formula; system; functional; remark; principal ¹¹B hyperfine coupling constant of smallest magnitude [MHz]; principal ¹¹B hyperfine coupling constant with the second-largest absolute value [MHz]; boron-11 HFC principal value (largest in magnitude) [MHz]; core contribution to A_iso(¹¹B) [MHz]
c-BN; pair made of C at the N position and a N vacancy defect (C_N–Vac_N), charge +1, spin 1/2, about Cs symmetry, nucleus: B with 3 N at 1.48 to 1.49 Å, 2.92 Å from the atom with the most spin, mean of 2 alike; HSE; in a test radical the isotropic part was over 25% off the all-electron value; 5.21; 5.38; 36.3; -12.7